Calculated properties

Q: What does a mean-field microkinetic model on r2SCAN+rVV10//rev-vdW-DF2 (worse than guessing on published processes) give for thermal (plasma-free) ALD of Ru on Ru(10-15), Ru(chd)(CO)3 + N2H4 chemistry (doses: 10 Pa for 2 s then 100 Pa for 10 s, with 5 s purges, chd: 1,3-cyclohexadiene) (remark: this model missed its lab check; every site acts as a step edge in the model; the precursor already loosens a ligand as it lands; the model has no sink for the precursor's carbon, so any that stays limits growth; unlimited, CVD-like growth from an endless supply of gas, with solid C favoured; not yet steady)?
A: The net number of Ru atoms deposited per unit area per cycle at 300 °C is 130 atoms/nm².